Compound	Symmetry	System	Functional	Remark	Result
the aqueous cleavage of the B-O bond of B(OH)F-OSi(OH)3 (a cluster model of borosilicate glass) by HF with H3O⁺	-	3 further explicit waters, etchant at 1 mol/L, its parts already together, associative path	B3LYP-D4/C-PCM	this method missed its lab check; rough, as its top isn't a saddle	free energy rise between the two structures that determine the ωB97M-V barrier (25 °C) 45.6 kJ mol⁻¹
amorphous Si3N4 surface with 4.3 NH2 nm⁻² and 4.3 NH nm⁻²	-	reaction N-H* + MoCl5 → N-MoCl4* + HCl at a full inhibitor layer of pivalic acid (bound by tBuCOOH + NH2* → C5H9O2* + NH3; 3.4 per nm²), 1.16 nm² of surface per supercell	HSE06-D3(BJ)//r²SCAN+rVV10	not checked against measurements; from a constrained structure, not a true saddle; its edge-sharing tetrahedra may be unusually reactive; its electronic state is in doubt; one patch of a glass that a learned potential made; the slab has a lower form	transition-state energy relative to the adsorbed state 5.52 eV
Zn/Hf co-doped rocksalt AlN with 25% Zn and 25% Hf on the cation sites	-	fully relaxed Al24Zn12Hf12N48 supercell, one special quasi-random structure	HSE06 on r²SCAN+rVV10 geometries	the same calculation in r2SCAN+rVV10 missed its lab check	energy relative to the wurtzite phase 198.2 meV per formula unit
BaIr2In9	P6/mmm	r2SCAN structure	HSE06 + Boltzmann transport with a constant mean free path	the same calculation in r2SCAN missed its lab check	ordinary Hall coefficient R_0 at 295 K in a weak field parallel to a (negative for electron-like carriers) 14.4 ×10⁻¹⁰ m³/C; 295 K low-field ordinary Hall coefficient (B along c, electrons negative, holes positive) 5.80 ×10⁻¹⁰ m³/C; ordinary R_H at 295 K (low-field limit, directional average, negative if electron-like) 11.6 ×10⁻¹⁰ m³/C
hydroxylated m-HfO2(-111) with terminal and bridging OH coverages of 2.3 and 2.3 nm⁻²	-	surface Hf atom (bonded to 6 O, and to O of the adsorbate; 1.6 Å below the adsorbate-free surface's top heavy atom) beside the adsorbed product of the step (O)2HfCl2* + H2O → (O)2HfCl(OH)* + HCl (earlier: HfCl4 binds at O-H and loses Cl as HCl, then the grafted group loses Cl as HCl to another O-H), adsorbate coverage of 0.76 per nm²	PBEsol ΔSCF on r²SCAN+rVV10 geometries	its lab check passed, but had no case like this; its calibration, in a metal, may not carry over; the product may have lower forms; less sure for a transition metal in a compound	Hf 4f7/2 core-electron binding energy (CEBE) from the adsorbate-free substrate's vacuum level on a scale anchored to one measured line 21.26 eV
Ge(001)-2×1 with H termination outside the reaction site and one B substituted for the first atom's dimer partner	-	reaction Cl* + H* → HCl(g) (recombinative desorption) at neighbouring atoms of two dimers in one row (Ge-Cl and Ge-H), no H on B, 2.56 nm² surface cell	r²SCAN+rVV10	this method missed its lab check on barriers; no saddle was found	activation energy barrier (E_a) 2.22 eV
the gas-phase reaction MoBr5 + NH3 → MoBr4(NH2) + HBr	-	-	ωB97M(2)//PBE0-D3(BJ)	not checked against measurements	reaction enthalpy ΔH_r at T = 298 K 5.9 kJ mol⁻¹
Mg3In	P63/mmc	-	DFT (r2SCAN)	-	unit-cell edge length a 6.301 Å; c 5.162 Å
gadolinium substituted on the hafnium site at the 180° domain wall on (010) in ferroelectric Pca2_1 HfO2	-	same tetragonal distortion in both domains, no polar-layer offset, q = -1, defect at nonpolar parent coordinates (0, 0, 0), 53 Å² of DW per defect, DW motion without O leaving its cation tetrahedron	r²SCAN+rVV10	not checked against measurements; uncorrected for its images' field, which can attract the wall	E_b (wall step through the defect, easier direction) 0.039 eV; migration barrier for the domain-wall step through the defect, harder direction 0.298 eV; overall activation energy for the domain wall to cross the defect, easier direction 0.453 eV; overall barrier to wall passage through the defect, higher-barrier direction 0.519 eV
diamond cubic Si	-	Ni on a lattice site, ground-state structure at each charge state q	DD-r²SCAN	the spin is unsure	relaxation volume in charge state -1 with the Fermi level at the valence band maximum -7.8 Å3; trace of the relaxation volume tensor for q = -1, E_F at the CBM -5.0 Å3; min. slope of formation energy vs. (001) biaxial tensile strain across orientational variants of the defect, q = -1, E_F = VBM -58 meV/%; largest (most positive) strain derivative of the formation energy among defect orientations, (001) biaxial tension, charge state -1, Fermi level at the valence band maximum 120 meV/%; strain sensitivity of the defect formation energy under [110] uniaxial tensile stress, signed minimum over orientations (q = -1, Fermi level at VBM) -69 meV/%; upper limit over orientations of the formation energy vs. tensile strain slope, uniaxial stress along [110], charge -1, Fermi energy at the valence band edge 56 meV/%
gas-phase silylation Ir(EtCp)(cod) + SiH4 → Ir(SiH3)(cod) + EtCpH	-	EtCpH: 1-ethylcyclopentadiene, cod: 1,5-cyclooctadiene	ωB97X-D3(BJ)	-	entropy of the singlet transition state for step 1 of 2 relative to the separated reactants at 298 K and 1 bar -152.1 J/(mol K); zero-point correction to the barrier measured from the separated reactants for step 1 of 2 on the singlet pathway 5.3 kJ mol⁻¹
tetragonal Ti2CN	I41/amd	Ti vacancy (V(Ti)) diffusion, ordered compound, not a random alloy, self-diffusivity	RPBE on r²SCAN geometries	the same calculation in r2SCAN missed its lab check; diffusion in real samples may be far faster	equilibrium-vacancy diffusion activation energy with μ_Ti set to bulk Ti 9.46 eV
interstitial H in amorphous In-Ga-Zn oxide (In:Ga:Zn = 2:3:1)	-	mean over O sites bonded to 1 Ga + 2 Zn	DFT (r2SCAN)	a learned potential made the glass; not checked against measurements	site energy relative to the O-site mean in charge state +1 -0.31 eV
a-InGaZnO (In:Ga:Zn = 1:4:1)	-	O atom (bonded to 3 Ga and 1 Zn at 1.94 to 2.31 Å), quenched structure 1, no defects	r²SCAN with semicore states	such values missed their lab check; a learned potential made the glass	oxygen-17 quadrupolar coupling C_Q 2.88 MHz
gas-phase proton-transfer reaction NbCl5 + CH3OH → Nb(CH3O)Cl4 + HCl	-	-	transition-state theory with Eckart tunneling on PBE0-D3(BJ)//ωB97X-D3(BJ)	the same calculation in ωB97M-V missed its lab check on rates	log10 of the high-pressure-limit rate constant (cm³ molecule⁻¹ s⁻¹) at 100 °C -13.6; log10 of the high-pressure-limit rate constant (cm³ molecule⁻¹ s⁻¹) at 200 °C -13.6; log10 of the high-pressure-limit rate constant (cm³ molecule⁻¹ s⁻¹) at 300 °C -13.6; log10 of the high-pressure-limit rate constant (cm³ molecule⁻¹ s⁻¹) at 400 °C -13.6
(110) surface of molybdenum carrying 3.6 F per nm² on the terrace	-	etch step *MoOF2 + *F → MoOF3(g) (the Mo is an adatom, and takes F from the terrace), periodic surface cell, 1.12 nm² in area	r²SCAN+rVV10	not checked against measurements; a structure isn't fully relaxed	activation energy of the reverse reaction, measured from the adsorbed products 0.11 eV
self-trapped hole center in the peroxide configuration (q = +2) in a low-density (4.75 g/cm³) a-InGaZnO4 model	-	on atoms within a few Å of an O site at the VBM, initially bonded to Zn (1.92 Å), Zn (1.94 Å) and In (2.12 Å)	DD-PBE0	a learned potential made the glass; not checked against measurements, and a related check on crystals missed; a single hole may be bound too weakly; one site in one model; includes a lasting rearrangement of the glass	(2+/+) level's depth below the conduction band minimum 2.07 eV; (2+/+) level relative to the valence band maximum 2.03 eV
Si (Fd-3m) with Al on 1.56% of the Si sites (7.7×10²⁰ cm⁻³)	-	periodic array of neutral dopants, at the undoped r2SCAN lattice, no spin-orbit coupling	TASK on r²SCAN geometries	not checked against measurements	Fermi energy measured down from the top of the valence band in the dopant-free host with as many holes and a uniform neutralizing background 0.290 eV
Cp adsorbed on N-terminated ε-TaN(10-11)	-	-	rev-vdW-DF2	-	shortest adsorbate-to-substrate C–Ta bond distance 2.29 Å; maximum C–C bond distance in the adsorbate 1.52 Å
the aqueous conversion of [Sr(NH3)(H2O)8]²⁺ (tricapped trigonal prismatic, singlet) to [Sr(NH3)(H2O)7]²⁺ (square antiprismatic, singlet)	-	balanced by liquid water	LC-ωPBE-D3(BJ)/SMD//B3LYP-D4 with no outer waters	not checked against measurements	standard ΔG at 25 °C -12.8 kJ mol⁻¹
c-BAs	-	interstitial Si	r²SCAN with HSE06 band edges	a lower state may be missing	max. stable charge state q 2 e; lowest thermodynamically stable charge state -1 e
hydrogenated amorphous silicon carbon nitride (SiCN:H) with 39 at.% H (model composition Si36N22C28H54)	-	one NO molecule, most favorable site in one cell, center to nearest glass atom 2.24 Å before insertion, shortest contact after insertion 2.24 Å for N–H	r²SCAN on r²SCAN+rVV10 geometries	not checked against measurements; the glass is a bond-switching model; the search can miss sites where the gas takes an electron or reacts	incorporation energy relative to the isolated gas species (negative if bound) -0.08 eV
gaseous ZrFCl⁺	-	cation of: chlorofluorozirconium	ωB97M-V//ωB97X-D3(BJ)	-	multiplicity of the electronic ground state 2
NH3-induced splitting of the Si–N bond in a water-solvated silicon nitride cluster (Si(OH)3-NHSiH3)	-	microsolvated by 3 extra waters, 1 mol/L etchant, associative route	DLPNO-CCSD(T)/CBS//B3LYP-D4 plus ωB97M-V/SMD solvation	this method missed its lab check	G(reactant complex) − G(separated reactants) at 25 °C 15.8 kJ mol⁻¹; Gibbs free energy of the first transition state (Si-O bond formation and H transfer) relative to the separated reactants at 25 °C 66.1 kJ mol⁻¹; ΔG for forming the first intermediate, an adduct, from the separate reactants at 25 °C 58.4 kJ mol⁻¹; relative Gibbs energy of TS2 (hydrogen transfer, 25 °C, separated reactants as zero) 69.7 kJ mol⁻¹; Gibbs free energy of the second intermediate (adduct) relative to the separated reactants at 25 °C 36.3 kJ mol⁻¹; ΔG‡ for Si-N bond formation via TS3 measured from the separated reactants at 25 °C 90.2 kJ mol⁻¹